DFT results

AgCo₂Ta(110) surface (space group Fm-3m), film thickness 4.3 Å
functional: PBE
average nearest-neighbor distance ⟨dNN⟩: 2.463 Å
film thickness t from the outermost nuclear positions: 2.975 Å
closest atom–atom distance: 2.372 Å

AlGa(100) surface (space group C2/m), film thickness 4.7 Å
functional: PBEsol
average nearest-neighbor distance ⟨dNN⟩: 2.861 Å
film thickness t from the outermost nuclear positions: 2.819 Å
closest atom–atom distance: 2.861 Å

Zn₂MgTe₃(11-20) surface (space group P3m1), film thickness 8.7 Å
functional: r2SCAN
average nearest-neighbor distance ⟨dNN⟩: 2.630 Å
film thickness t from the outermost nuclear positions: 7.330 Å
closest atom–atom distance: 2.582 Å

Na2Au3 (space group Immm), (100) surface, 4.8 Å film
functional: PBE
average nearest-neighbor distance ⟨dNN⟩: 2.865 Å
film thickness t from the outermost nuclear positions: 2.644 Å
closest atom–atom distance: 2.706 Å

HfO₂, thin film exposing the (001) face, ca. 10 Å thick, outermost oxygen exchanged for sulfur
functional: PBEsol
average nearest-neighbor distance ⟨dNN⟩: 2.137 Å
thickness t measured between outermost atomic centres: 9.931 Å
nearest-neighbour distance from a substitution site to the rest of the slab: 2.539 Å

TlSbTe₂(11-20) surface (space group R-3m), film thickness 6.7 Å
functional: PBE
average nearest-neighbor distance ⟨dNN⟩: 3.133 Å
film thickness t from the outermost nuclear positions: 4.728 Å
closest atom–atom distance: 2.982 Å

NiCoSrAs₂(100) surface (space group I-4m2), film thickness 8.1 Å
functional: PBE
average nearest-neighbor distance ⟨dNN⟩: 2.470 Å
film thickness t from the outermost nuclear positions: 6.681 Å
closest atom–atom distance: 2.252 Å

PbSn4SeTe4 (space group I4mm), (100) surface, 9.0 Å film
functional: PBE
average nearest-neighbor distance ⟨dNN⟩: 2.965 Å
film thickness t from the outermost nuclear positions: 7.438 Å
closest atom–atom distance: 2.776 Å

NaMo3Se3 (space group P63/m), (0001) surface, 6.8 Å film
functional: PBE
average nearest-neighbor distance ⟨dNN⟩: 2.626 Å
film thickness t from the outermost nuclear positions: 4.592 Å
closest atom–atom distance: 2.469 Å

MnCoFe₂(110) surface (space group P4/mmm), film thickness 5.9 Å
functional: PBEsol
average nearest-neighbor distance ⟨dNN⟩: 2.379 Å
film thickness t from the outermost nuclear positions: 4.205 Å
closest atom–atom distance: 2.348 Å

HfSnMoS6, sheet
functional: PBEsol
average nearest-neighbor distance ⟨dNN⟩: 2.449 Å
thickness t measured between outermost atomic centres: 2.829 Å
a-axis lattice constant: 6.231 Å
mean nearest-neighbour (NN) distance of tin for a coordination number of 6: 2.596 Å
mean nearest-neighbour (NN) distance of molybdenum for a coordination number of 6: 2.416 Å

SnPb₄Se₄Te(11-20) surface (space group R3m), film thickness 8.7 Å
functional: PBEsol
average nearest-neighbor distance ⟨dNN⟩: 2.848 Å
film thickness t from the outermost nuclear positions: 6.850 Å
closest atom–atom distance: 2.755 Å

face-centered cubic Pt(001) surface, film thickness 9.9 Å
functional: PBE
average nearest-neighbor distance ⟨dNN⟩: 2.775 Å
film thickness t from the outermost nuclear positions: 7.813 Å
closest atom–atom distance: 2.770 Å

Al₂CuNi(110) surface (space group P4/mmm), film thickness 8.2 Å
functional: PBE
average nearest-neighbor distance ⟨dNN⟩: 2.491 Å
film thickness t from the outermost nuclear positions: 6.360 Å
closest atom–atom distance: 2.413 Å

Ta₃N₅, thin film exposing the (001) face, ca. 10 Å thick, outermost tantalum exchanged for niobium
functional: PBEsol
average nearest-neighbor distance ⟨dNN⟩: 1.949 Å
thickness t measured between outermost atomic centres: 8.923 Å
nearest-neighbour distance from a substitution site to the rest of the slab: 1.808 Å

MgGeO3, (100) film, about 11 Å thick (on the ordered crystal's own axes), with Se for the outermost O
functional: PBEsol
average nearest-neighbor distance ⟨dNN⟩: 1.976 Å
thickness t measured between outermost atomic centres: 11.71 Å
nearest-neighbour distance from a substitution site to the rest of the slab: 2.472 Å